Calculations on BaPt₂Zn₂ [No. 139] with r²SCAN yield a lattice constant a of 4.360 Å and a lattice constant c of 10.99 Å. With HSE06, we obtain for a neutral Hf-on-Rh antisite in ScHfIrRh [F-43m] (32-atom cell) a density of states within about 0.4 eV of the Fermi level of 0.591 states/eV per atom. With r²SCAN+SOC, we obtain for Ag₂ZnGeTe₄ [No. 121] a density of states within about 0.4 eV of the Fermi level of 0.137 states/eV per atom. Calculations on PtInF₆ [No. 12] with r²SCAN+D3(BJ) yield a formation energy of -1.92 eV per atom. With r²SCAN, we obtain for the (1 1 0) face of AgInSn₂ [No. 123] (4.7-Å-thick slab) a density of states within about 0.2 eV of the Fermi level of 0.593 states/eV per atom. Calculations on a neutral antimony vacancy in ordered Ga₀.₇₅Al₀.₂₅P₀.₅Sb₀.₅ [No. 5] (32-atom supercell, elemental reference states) with r²SCAN yield a formation energy of 3.27 eV. With HSE06, we obtain for ordered AgTe₀.₅S₀.₅ [No. 7] a theoretical widest gap near the Fermi level of 1.062 eV and a theoretical gap between filled and empty levels of 1.062 eV. Calculations on strontium substituting for barium (site 1 of 2) in Ba₃Hf₂InO₉ [No. 164] (1 out of 6) with PBEsol yield a density of states within about 0.4 eV of the Fermi level of 0.754 states/eV per atom.